First-principles data

Task: estimate the PET-OMAD-S (machine-learned potential) result for Rb2O6IBr in R3m.
Answer: elastic Debye temperature 225.1 K